Calculated properties

monoclinic sodium ferrite (space group C2/m), -0.5% biaxial strain in the (100) plane by GGA-PBE => longest center-to-vertex distance in the Na coordination polyhedron 2.388 angstrom, relative change in the (100) interplanar spacing 0.345 %
orthorhombic As2 Cl2 Na3 Sb1 (space group Fmm2), at 4.5 GPa by GGA-PBEsol => longest center-to-vertex distance in the Na coordination polyhedron 3.286 angstrom, relative volume change -12.12 %
orthorhombic Na1 S1 Sb1 Te1 (space group Pmm2), at 2 GPa by GGA-PBE => longest center-to-vertex distance in the Na coordination polyhedron 2.961 angstrom, relative volume change -5.838 %
monoclinic Na1 Sb1 (space group P21/c), -2.4% biaxial strain in the (100) plane by r²SCAN => longest center-to-vertex distance in the Na coordination polyhedron 3.646 angstrom, relative change in the (100) interplanar spacing 1.528 %
orthorhombic Ag1 H2 Na1 O2 (space group P21212), +1% uniaxial strain along [100] by GGA-PBEsol => longest center-to-vertex distance in the Na coordination polyhedron 2.327 angstrom, mean lateral strain ε_lat -0.340 %
orthorhombic Li1 Mn2 Na1 S4 (space group Pmm2), +1% biaxial strain in the (001) plane by GGA-PBE (remark: not the ground state) => longest center-to-vertex distance in the Na coordination polyhedron 2.854 angstrom, relative change in the (001) interplanar spacing -0.765 %
trigonal Na6 O1 S5 (space group P31m), +3.6% biaxial strain in the (0001) plane, other dimensions held by GGA-PBEsol (remark: doubtful) => longest center-to-vertex distance in the Na coordination polyhedron 3.518 angstrom
monoclinic Na1 O2 V1 (space group C2/m), +2.4% biaxial strain in the (100) plane by GGA-PBEsol => longest center-to-vertex distance in the Na coordination polyhedron 2.384 angstrom, relative change in the (100) interplanar spacing -1.880 %